DFT results

formula, functional, theoretical band gap [eV]
tetragonal iron telluride, r2SCANh, 1.16